{"formula": "atomic F adlayer on Al-terminated NiAl(100)", "case": "surface cell area 1.0 nm²", "xc": "rev-vdW-DF2", "Φ(θ = 8.0 nm⁻²) [eV]": 5.57, "average Bader charge per adsorbate at a coverage of 8.0 nm⁻² [e]": -0.91, "Φ(θ = 10.0 nm⁻²) [eV]": 5.18, "average Bader charge per adsorbate at a coverage of 10.0 nm⁻² [e]": -0.93, "Φ(θ = 12.1 nm⁻²) [eV]": 5.90, "average Bader charge per adsorbate at a coverage of 12.1 nm⁻² [e]": -0.91}
{"formula": "adsorbed layer of Cl atoms on Rh(100)", "case": "surface cell area 1.16 nm²", "xc": "rev-vdW-DF2", "Φ(θ = 0.9 nm⁻²) [eV]": 5.31, "average Bader charge per adsorbate at a coverage of 0.9 nm⁻² [e]": -0.39, "Φ(θ = 3.4 nm⁻²) [eV]": 5.10, "average Bader charge per adsorbate at a coverage of 3.4 nm⁻² [e]": -0.39, "Φ(θ = 5.2 nm⁻²) [eV]": 5.30, "average Bader charge per adsorbate at a coverage of 5.2 nm⁻² [e]": -0.39}
{"formula": "Ti", "sg": "P63/mmc", "case": "free-standing 0.51 nm thick (10-10) film, 4 atomic layers, both faces Ti-terminated and cut 0.85 Å above the next layer", "xc": "r²SCAN", "remark": "this method missed its lab check on elements' work functions; magnetic here, unlike the bulk, perhaps spuriously", "work function Φ [eV]": 3.97}
{"formula": "atomic F adlayer on Al-terminated Ni2Al3(10-11)", "case": "surface cell area 1.21 nm²", "xc": "rev-vdW-DF2", "remark": "the surface itself rearranges", "Φ(θ = 12.4 nm⁻²) [eV]": 4.96, "average Bader charge per adsorbate at a coverage of 12.4 nm⁻² [e]": -0.93, "Φ(θ = 17.4 nm⁻²) [eV]": 4.99, "average Bader charge per adsorbate at a coverage of 17.4 nm⁻² [e]": -0.92}